Simulation summary

Crystal & System & Theory & Remark & Result \\
\hline
gaseous AlOF & name: fluorooxoaluminium & binary-encounter-Bethe (BEB) theory on Hartree-Fock orbitals with an ωB97M-V threshold & not checked against measurements & total electron-impact ionization cross section at 100 eV 5.41 Å²; total electron-impact ionization cross section at 200 eV 4.55 Å²; total electron-impact ionization cross section at 500 eV 2.81 Å²; total electron-impact ionization cross section at 1000 eV 1.74 Å² \\
the reaction Ru(CH2CHCH2)2(cod)* → Ru(CH2CHCH2)(CH2CHCH)(cod)* + H* on Ru(0001) & cod: 1,5-cyclooctadiene & optB88-vdW//rev-vdW-DF2 & this method puts whole depositions too far uphill & reaction energy (each species adsorbed separately) -2.20 eV \\
W(110)/amorphous SiO$_{2}$/W(110) with an excess of 1.8 O atoms nm⁻² & mean line of the regular O atoms 3 to 5.5 Å from the metal in the amorphous SiO2 in a stack & PBEsol ΔSCF on r²SCAN geometries & one small model of the interface; the stack has a lower, rebuilt form; the oxide's binding energies are probably too high & core-level O 1s binding energy (from the Fermi level, calibrated to one measured line) 532.64 eV \\
substrate-free HfO$_{2}$ film with a thickness of 8 cation layers, cut parallel to the (101) plane of the polar Pca21 crystal & polar axis c, 1×2 cell, with 1 × (OH⁻ added on the positive face and H⁺ added on the negative face) per 73 Å² cell & r²SCAN+rVV10 & not checked against measurements; includes the effect of the field from its faces' net charge & excess stress per face along the cell's 5.01 Å edge (positive if tensile) -1.34 N/m; excess stress per face perpendicular to the cell's 5.01 Å edge (positive if tensile) 3.52 N/m; magnitude of the shear excess stress per face along the cell's 5.01 Å edge 0.67 N/m \\